Simulation summary

rev-vdW-DF2 predicts that a single Cu adatom on Si(111), with one CH3 on each top Si atom (unreacted with the surface) (remark: the same calculation in r2SCAN+rVV10 missed its lab check; an atom lies within the surface) has a binding energy against the free atom (positive if bound) of 1.73 eV.
DLPNO-CCSD(T)/CBS//B3LYP-D4 plus ωB97M-V/SMD solvation predicts that Si–O scission (cluster: Si(CH3)(OH)2-OSiH3, model for: low-k OSG, etchant: HF, solvent: water) (3 further explicit waters, etchant at 1 mol/L, associative path) (remark: this method missed its lab check; in ωB97M-V/SMD it lies below a neighboring minimum, so is no barrier from that side) has a Gibbs energy of the second transition state relative to the separated reactants (H transfer, 25 °C) of 65.1 kJ/mol and a Gibbs energy of the third transition state relative to the separated reactants (Si-O breaks, 25 °C) of 47.9 kJ/mol.
r2SCAN gives an O atom (bonded to 1 Ga and 3 Zn at 1.85 to 2.12 Å) in amorphous InGaZnO4 (cooled at 3 K/ps) (defect-free, quenched sample 5) (remark: such values missed their lab check; a learned potential made the glass) a quadrupole coupling C_Q of ¹⁷O of -3.46 MHz and a field-gradient asymmetry η of 0.32.
rev-vdW-DF2 gives the reaction Al(CH3)2Cl* → Al(CH3)2* + Cl* on Al/Ni-terminated NiAl(110) precovered with 12.8 Al per nm² (0.94 nm² cell) (remark: this method missed its lab check on clean surfaces' barriers; further bonds break past the saddle) an activation barrier from the adsorbed reactant of 0.34 eV, an energy of the transition state relative to the gas-phase reactant of -0.86 eV and an energy of the transition state less that on the clean surface, both relative to the gas of 0.10 eV.